| Crystal | Symmetry | Method | Heat of formation [eV atom⁻¹] |
|---|---|---|---|
| tetragonal Ga2Al3Sb5 | I-4m2, tetragonal | DFT (LDA) | -0.1 |
| tetragonal Zr2Ru | I4/mmm, tetragonal | PET-OMAD-S (machine-learned potential) | -0.4 |